DFT results

Compound & Symmetry & Case & Method & Electron affinity (EA) [eV] \\
\hline
Ba$_{2}$HgAsSb (010) surface & P2$_{1}$/m & 4.7 Å thick film & r2SCAN & 2.40 \\